At the PBE0@PBE level, BeCdSeTe (11-20) (space group #156) (6.2 Å thick film) shows a calculated band gap of 3.4 eV. At the DFT-r2SCAN level, the (111) surface of cubic SrF2 (space group Fm-3m) (10.2 Å film) shows an ionization energy of 8.1 eV. Experimentally, SrF2 (Fm-3m) has an ionisation energy of 10.96 eV (printed as work function, counted from valence band top). According to DFT-PBEsol, Ga2AlAs3 (space group P1) has a lattice constant a of 4.016 Å, a lattice constant b of 6.602 Å and a lattice constant c of 10.60 Å. According to DFT-PBEsol, Pb2SnCGe2 (100) (space group #119) (6.2 Å thick film) has a calculated band gap of 0.0 eV. At the DFT-PBE level, Al4GaAs4Sb (space group #160) (remark: without LO-TO splitting) shows a highest zone-center phonon frequency of 367 cm-1. At the SevenNet-l3i5 (machine-learned potential) level, tantalum(V) oxide (010) (space group #65) (13.0 Å thick film) shows a surface energy of 0.7 J/m2. At the DFT (LDA) level, an ultrathin sheet of SnCuO2 (space group #99) (layer count 2) shows a cleavage energy of 0.2 J/m2. According to DFT-PBE, Hf2ZrS5Se (space group Cm) (remark: doubtful: it includes the strain energy of another functional's geometry) has a formation energy of -1.6 eV/atom. At the SCAN level, the (110) surface of Na2ZnGeO4 (space group C2221) (10.9 Å film) shows an electron affinity of 2.6 eV. According to DFT-PBEsol, an O atom occupying a C lattice site (O_C) in NbHfCN (space group #187) (substitution level 1/8) has a lattice constant a of 3.086 Å, a lattice constant c of 10.84 Å, a mean distance from the doped site to its 6 nearest neighbours of 2.267 Å and a change in volume per atom of -0.327 %. According to HSE06@PBE, Pb3CdTe4 (space group C2/m) has a calculated smallest direct gap of 1.411 eV. According to AM05, neutral N on the C site (N_C) in HfTiCN (space group #160) (cell size N_atoms = 28) has a density of states within about 0.4 eV of the Fermi level of 0.306 states/eV per atom. According to DFT-r2SCAN, AuNiSn (space group I4/mmm) has a formation energy of -0.1 eV/atom. At the DFT-PBEsol level, a N atom occupying an O lattice site (N_O) (site 1 of 4) in TaFeLaKO6 (space group #99) (x_N = 16.7%) (remark: not the ground state) shows a density of states within about 0.4 eV of the Fermi level of 0.256 states/eV per atom, a spin polarisation near the Fermi level of -38.20 %, a net spin moment of the cell of 3.369 μB and a largest spin moment on one atom of 2.492 μB. At the DFT-PBEsol level, a neutral Sn vacancy (V_Sn) in cubic barium tin oxide (40-atom supercell, referenced to the pure elements) shows a formation energy of 10.6 eV. At the DFT-PBEsol level, Li2TaNbO6 (space group R3) shows an energy of mixing from LiTaO3 and LiNbO3 in the R3c structure of 1.792 meV/atom.